C [Fd-3m, #227], [100] tensile test at a constant confining pressure of 4 GPa, other stresses relaxed, stress and strain measured from the hydrostatically compressed state by r2SCAN => lateral strain ε_lat normal to the plane containing the load axis and [010] at 30% longitudinal tensile strain 1.2 %
TiAl3 [I4/mmm, #139], vacancy-mediated Ag diffusion, at an Al lattice site with a paired Al vacancy, rich limits bounded by the pure elements or by spontaneously forming vacancies, no competing compounds included by optB86b-vdW on r2SCAN geometries (remark: the same calculation in r2SCAN missed its lab check; diffusion in real samples may be far faster) => Ea for diffusion, equilibrium cv, Ti-rich 2.68 eV, Ea for diffusion, equilibrium cv, Al-rich 3.21 eV
alpha-quartz SiO2, Cr_{i} by r2SCAN => minimum Cr–O interatomic distance in charge state +3 1.96 Å, minimum Cr–O interatomic distance in charge state +2 2.00 Å, minimum Cr–O interatomic distance in charge state +1 2.07 Å, minimum Cr–O interatomic distance in charge state 0 1.96 Å, minimum Cr–O interatomic distance in charge state -2 2.00 Å
gas-phase dissociative electron attachment e⁻ + AlF3(NCMe) → AlF2(NCMe)⁻ (as loosely held pieces) + F, NCMe: acetonitrile by PBE0-D3(BJ)//ωB97X-D3(BJ) (remark: not checked against measurements) => thermodynamic threshold energy at 0 K 5.26 eV
loss of OH from Hf(OH)2 to give Hf(OH) in the gas phase by ωB97M-V//ωB97X-D3(BJ) (remark: not checked against measurements) => BDE(0 K) 5.61 eV
the reaction MoOBr3* → MoOBr2* + Br* on Mo/Si-terminated tetragonal MoSi2(110) by optB88-vdW//rev-vdW-DF2 (remark: the same calculation in rev-vdW-DF2 missed its lab check) => ETS − EIS, with the adsorbed reactant as initial state 0.23 eV
NH2/NH-terminated amorphous Si3N4 (4.3 NH2/nm², 4.3 NH/nm²), reaction N-H* + MoOF4 → N-MoF4(OH)*, 1.16 nm² supercell by r2SCAN+rVV10 (remark: this method missed its lab check on barriers; a higher saddle may lie on the way; its edge-sharing tetrahedra may be unusually reactive; one patch of a glass that a learned potential made; the saddle may be that of another motion; the slab has a lower form) => transition-state energy referenced to the reactants at infinite separation -0.23 eV
AlSb [F-43m, #216], W_{Al} by r2SCAN+rVV10 (remark: this charge state isn't settled) => Bader charge on W for defect charge state q = -1 0.41 e